Compound & Space group & Theory & Result & lab value \\
\hline
MnNaF$_3$ & #140 & r2SCAN+U & ρ 3.37 g cm⁻³; energy relative to competing phases 49 meV/atom & MnNaF3 (Pnma): density 3.48 g/cm³ \\
ScRb$_3$Br$_6$ & #163 & PBE & ρ 2.94 g cm⁻³; energy relative to competing phases -2 meV/atom; crystal binding energy relative to isolated atoms 3.26 eV/atom & - \\
Cs2CdNiF6 & Fm-3m & r2SCAN+U & ρ 5.67 g cm⁻³; energy relative to competing phases 17 meV/atom & - \\
SnPtIrYSi & #129 & r2SCAN & ρ 11.07 g cm⁻³; crystal binding energy relative to isolated atoms 6.04 eV/atom; D(E$_F$) 0.33 per eV per atom & - \\
Cu2Mn3O8 & C2/m & r2SCAN & ρ 4.87 g cm⁻³; energy relative to competing phases 64 meV/atom; crystal binding energy relative to isolated atoms 4.65 eV/atom; D(E$_F$) 0.02 per eV per atom & density 5.23 g/cm³ (monoclinic, single crystal, directly measured density, not X-ray) \\
CsBiP2S6 & P21 & r2SCAN+rVV10 & ρ 3.76 g cm⁻³; energy relative to competing phases -20 meV/atom; crystal binding energy relative to isolated atoms 3.54 eV/atom & - \\
CsTaO2F2 & P4/mmm & r2SCAN+rVV10 & ρ 6.37 g cm⁻³; crystal binding energy relative to isolated atoms 6.04 eV/atom & - \\
In2Se2S & I41/amd & r2SCAN+rVV10 & ρ 5.23 g cm⁻³; energy relative to competing phases 21 meV/atom; crystal binding energy relative to isolated atoms 3.44 eV/atom & - \\
Ni$_2$Y$_5$Sb & #140 & r2SCAN & ρ 5.81 g cm⁻³; energy relative to competing phases 9 meV/atom; crystal binding energy relative to isolated atoms 4.61 eV/atom; D(E$_F$) 0.81 per eV per atom & - \\
As4S4·2H2O & P1 & r2SCAN+D4 & ρ 2.82 g cm⁻³; energy relative to competing phases 42 meV/atom & - \\
Ag$_2$Mg$_2$Ba & #139 & PBE & ρ 4.92 g cm⁻³; energy relative to competing phases -14 meV/atom; crystal binding energy relative to isolated atoms 2.23 eV/atom; D(E$_F$) 0.55 per eV per atom & - \\
MnCl$_2$ & #162 & r2SCAN & ρ 3.21 g cm⁻³; energy relative to competing phases 21 meV/atom; crystal binding energy relative to isolated atoms 3.54 eV/atom & MnCl2 (R-3m): density 2.98 g/cm³ (given as specific gravity), cohesive energy 3.5 eV per atom (heats of formation) \\
MgKSb & #129 & r2SCAN+rVV10 & ρ 3.27 g cm⁻³; energy relative to competing phases -128 meV/atom; crystal binding energy relative to isolated atoms 2.59 eV/atom & - \\
Pb$_5$Ge$_3$O$_{11}$ & #174 & r2SCAN & ρ 7.32 g cm⁻³; energy relative to competing phases 1 meV/atom; crystal binding energy relative to isolated atoms 4.56 eV/atom & Pb5Ge3O11 (hexagonal): density 7.29 g/cm³ (single crystal, 293 K) \\
CoLaSrO$_4$ & #63 & r2SCAN+U & ρ 6.53 g cm⁻³ & - \\
ZnFe$_3$ & #221 & r2SCAN & ρ 8.00 g cm⁻³; crystal binding energy relative to isolated atoms 3.85 eV/atom; D(E$_F$) 0.672 per eV per atom & - \\
PdCl$_2$ & #74 & r2SCAN+rVV10 & ρ 4.46 g cm⁻³; energy relative to competing phases 76 meV/atom; crystal binding energy relative to isolated atoms 2.99 eV/atom & PdCl2 (phase not stated): cohesive energy 2.83 eV per atom (heats of formation); PdCl2 (rhombic, Pnnm): density 4 g/cm³ \\
MgSr & #221 & r2SCAN & ρ 2.51 g cm⁻³; energy relative to competing phases 37 meV/atom; crystal binding energy relative to isolated atoms 1.80 eV/atom; D(E$_F$) 0.89 per eV per atom & - \\
Pb$_2$SrBa$_2$O$_7$ & #36 & r2SCAN & ρ 7.42 g cm⁻³; crystal binding energy relative to isolated atoms 4.70 eV/atom & - \\
MnCa$_2$O$_4$ & #139 & r2SCAN+U & ρ 4.11 g cm⁻³; energy relative to competing phases 7 meV/atom & density 4.067 g/cm³ (K2NiF4 type, powder, 298 K, from measured lattice constants, X-ray density) \\
FeMnCoO$_4$ & #74 & r2SCAN+U & ρ 5.22 g cm⁻³; energy relative to competing phases 32 meV/atom & - \\
Pb$_2$TlKS$_3$ & #9 & r2SCAN+rVV10 & ρ 6.01 g cm⁻³; crystal binding energy relative to isolated atoms 3.40 eV/atom & - \\
CsICl2 & R-3m & r2SCAN+rVV10 & ρ 4.01 g cm⁻³; energy relative to competing phases -52 meV/atom; crystal binding energy relative to isolated atoms 2.60 eV/atom & density 3.86 g/cm³ \\
YSrLiF$_6$ & #143 & r2SCAN & ρ 4.46 g cm⁻³; energy relative to competing phases 55 meV/atom; crystal binding energy relative to isolated atoms 5.49 eV/atom & - \\
ZnNaSi$_3$ & #107 & r2SCAN & ρ 3.22 g cm⁻³; crystal binding energy relative to isolated atoms 3.21 eV/atom; D(E$_F$) 0.18 per eV per atom & - \\
CrCoRb$_2$O$_4$ & #82 & r2SCAN & ρ 4.44 g cm⁻³; crystal binding energy relative to isolated atoms 4.43 eV/atom & - \\
NiPS$_3$ & #12 & r2SCAN+rVV10 & ρ 3.33 g cm⁻³; energy relative to competing phases -64 meV/atom; crystal binding energy relative to isolated atoms 3.96 eV/atom & - \\
TiMn$_2$O$_4$ & #160 & r2SCAN+U & ρ 4.49 g cm⁻³; energy relative to competing phases 68 meV/atom & TiMn2O4 (β, cubic spinel, Fd-3m): density 4.49 g/cm³ (X-ray density) \\
Pb$_2$BrF$_3$ & #164 & optB86b-vdW & ρ 7.96 g cm⁻³; energy relative to competing phases 44 meV/atom & - \\
Pt$_3$Rb$_2$O$_8$ & #12 & r2SCAN+rVV10 & ρ 7.12 g cm⁻³; energy relative to competing phases 1 meV/atom; crystal binding energy relative to isolated atoms 4.21 eV/atom; D(E$_F$) 0.08 per eV per atom & - \\
Nb$_2$Sc$_3$Li$_3$C$_4$ & #164 & PBEsol & ρ 3.51 g cm⁻³; D(E$_F$) 0.40 per eV per atom & - \\
RbCo5In6 & P6/mmm & r2SCAN & ρ 7.43 g cm⁻³; energy relative to competing phases 248 meV/atom; crystal binding energy relative to isolated atoms 3.09 eV/atom; D(E$_F$) 0.47 per eV per atom & - \\